[DFT (LDA)] Mg5ZnTeS2Se3 (space group P1): cell volume per atom = 24.9 Å³/atom